Calculated properties

We ran r2SCAN meta-GGA on cubic CdF2 (pressure: 8 GPa) and found that its directionally averaged hole effective mass (harmonic mean) is 2.778 m0.

When MgZn2O3 (space group No. 156) (biaxially strained by +1.5% in the (10-10) plane) is calculated with DFT (PBEsol), the directionally averaged hole effective mass (harmonic mean) is 0.713 m0, the elastic strain energy is 2.834 meV atom⁻¹ and the mean in-plane stress (negative in compression) is 2.704 GPa.

When a 2D slab of Ga2SeS is calculated with PBE+D3(BJ) (remark: doubtful), the directionally averaged hole effective mass (harmonic mean) is 3.306 m0.

We ran DFT-LDA on GaAl4Sb5 (space group No. 160) (biaxially strained by -0.75% in the (0001) plane) and found that its directionally averaged hole effective mass (harmonic mean) is 0.149 m0, its elastic strain energy is 1.254 meV atom⁻¹ and its mean in-plane stress (negative in compression) is -0.962 GPa.

When tetragonal PbTiO3 (space group P4mm) (+2% biaxial strain in the (110) plane, other dimensions held) is calculated with optB88-vdW, the directionally averaged hole effective mass (harmonic mean) is 0.558 m0, the elastic strain energy is 6.278 meV atom⁻¹ and the mean in-plane stress (negative in compression) is 4.039 GPa.

We ran DFT (PBE) on In2Ga3Al3N8 (space group No. 6) ([001], [010] shear strain component = +1.12%) (remark: doubtful: the differences between the cells may be largely numerical noise or rounding) and found that its directionally averaged hole effective mass (harmonic mean) is 0.582 m0.

When LiNbO3 (space group C2/m) (+1% uniaxial strain along [010]) is calculated with r2SCAN+rVV10, the directionally averaged hole effective mass (harmonic mean) is 1.462 m0, the elastic strain energy is 0.596 meV atom⁻¹ and the longitudinal stress in uniaxial tension (+) or compression (−) is 1.641 GPa.

We ran DFT-LDA on InGa2AlP4 (space group No. 6) (+2% [001] uniaxial strain, lateral dimensions fixed) and found that its directionally averaged hole effective mass (harmonic mean) is 0.226 m0.

When TiSnO4 (space group No. 30) is calculated with DFT (PBE) (remark: doubtful), the directionally averaged hole effective mass (harmonic mean) is 2.304 m0.

We ran DFT (PBEsol) on Pb2TiSnO6 (space group No. 38) ([010], [001] shear strain component = +3.6%) (remark: doubtful: the cells may differ in a second way, such as a distortion that only some of them made, so their differences needn't come from the stated change) and found that its directionally averaged hole effective mass (harmonic mean) is 0.814 m0, its elastic strain energy is 2.277 meV atom⁻¹ and its shear stress component is 2.001 GPa.

We ran optB86b-vdW on Zn2HfSiO6 (space group R3) and found that its directionally averaged hole effective mass (harmonic mean) is 3.056 m0.

We ran rev-vdW-DF2 on Sn3GeS4 (space group No. 8) and found that its directionally averaged hole effective mass (harmonic mean) is 0.288 m0.

We ran DFT (PBE) on Ba2AlTaO6 (space group Fm-3m) (remark: doubtful) and found that its directionally averaged hole effective mass (harmonic mean) is 1.174 m0.

When Sc3InN4 (space group R-3m) is calculated with LDA (VWN), the directionally averaged hole effective mass (harmonic mean) is 0.384 m0.

When YScB2O6 (space group R-3) (+1% biaxial strain in the (0001) plane) is calculated with r2SCAN meta-GGA, the directionally averaged hole effective mass (harmonic mean) is 1.714 m0, the elastic strain energy is 1.726 meV atom⁻¹ and the mean in-plane stress (negative in compression) is 2.995 GPa.

We ran r2SCAN meta-GGA on MgInAlO4 (space group No. 160) (+2% [1-100] uniaxial strain, lateral dimensions fixed) (remark: doubtful) and found that its directionally averaged hole effective mass (harmonic mean) is 2.772 m0.

When GeSiO4 (space group No. 69) is calculated with DFT (PBE) (remark: doubtful), the directionally averaged hole effective mass (harmonic mean) is 1.687 m0.

When Mg3ZnSe4 (space group P4/mmm) is calculated with DFT-LDA (remark: doubtful: the gap is so narrow that the bands may be inverted), the directionally averaged hole effective mass (harmonic mean) is 0.474 m0.

When GeTiO3 (space group Pm-3m) is calculated with DFT-LDA (remark: doubtful), the directionally averaged hole effective mass (harmonic mean) is 1.415 m0.

We ran rVV10 on HfGeTi2O8 (space group No. 25) (biaxially strained by -1% in the (001) plane) and found that its directionally averaged hole effective mass (harmonic mean) is 2.229 m0, its elastic strain energy is 2.570 meV atom⁻¹ and its mean in-plane stress (negative in compression) is -3.558 GPa.

We ran r2SCAN meta-GGA on HfZr2TiO8 (space group C222) (+2% biaxial strain in the (001) plane) (remark: doubtful) and found that its directionally averaged hole effective mass (harmonic mean) is 3.457 m0.

We ran DFT (PBE) on YAlN2 (space group No. 166) and found that its directionally averaged hole effective mass (harmonic mean) is 0.443 m0, its Voigt–Reuss–Hill shear modulus is 87.39 GPa, its Young's modulus (Voigt–Reuss–Hill average) is 226.7 GPa, its c11 is 328.2 GPa and its c12 is 133.4 GPa.

When cubic AlF3 is calculated with DFT (PBEsol) (remark: doubtful), the directionally averaged hole effective mass (harmonic mean) is 2.625 m0.

We ran DFT (PBEsol) on CsRbBi2F8 (space group P2/m) (+1% biaxial strain in the (010) plane, other dimensions held) (remark: doubtful) and found that its directionally averaged hole effective mass (harmonic mean) is 2.135 m0.